{"compound": "3C-SiC", "space_group": "F-43m", "system": "Nb on C's site, charge +1, Nb relaxed off the site", "method": "DFT-r2SCAN", "distance from Nb to Si (the 3 nearest Si among the neighbors of Nb and of its starting site) [Å]": 2.29, "stretching force constant between Nb and Si (the 3 nearest Si among the neighbors of Nb and of its starting site) [eV/Å²]": 17.8, "distance from Nb to C (the 3 nearest C among the neighbors of Nb and of its starting site) [Å]": 2.38, "stretching force constant between Nb and C (the 3 nearest C among the neighbors of Nb and of its starting site) [eV/Å²]": 5.3, "distance from Nb to Si (the 4th nearest Si among the neighbors of Nb and of its starting site) [Å]": 2.70, "stretching force constant between Nb and Si (the 4th nearest Si among the neighbors of Nb and of its starting site) [eV/Å²]": 5.1}
{"compound": "diamond cubic silicon", "system": "Nb at a substitutional site, charge -1, 2 unpaired electrons", "method": "DFT-HSE06", "remark": "from a small supercell, whose images affect the defect strongly", "distance from Nb to Si (the 4 nearest Si) [Å]": 2.49, "stretching force constant between Nb and Si (the 4 nearest Si) [eV/Å²]": 9.6}